PBEsol + SOC predicts that hexagonal YPtP (space group P-6m2) has a total e–ph coupling constant of 0.47, a percentage of the electron-phonon coupling constant λ from the three lowest branches of 46 %, a Tc of 0.67 K, an anisotropic superconducting transition temperature of 0.83 K, a Tc^McMillan of 0.80 K and an Allen–Dynes Tc of 0.81 K.